Calculated properties

compound  system  theory  remark  log10 of the uptake rate on TiN(100) over that on Si3N4 (150 °C)  log10 of the uptake rate on TiN(100) over that on Si3N4 (250 °C)
uncovered TiN(100) vs. amorphous Si₃N₄ functionalized with NH₂ at 4.3/nm² and NH at 4.3/nm²  initial uptake of RuO4 after the inhibitor CF3COOH (100 Pa; a full layer wherever it stays), precursor at 10 Pa  transition-state theory on r2SCAN+rVV10 (no better than guessing on published processes)  this method missed its lab check on sticking probabilities; first steps on ideal surfaces, not a film's selectivity; one patch of a glass that a learned potential made; the slab has a lower form; this approach missed its lab check on selectivity; uptake on Si3N4 is rough; uptake on TiN(100) is rough  21.0  16.8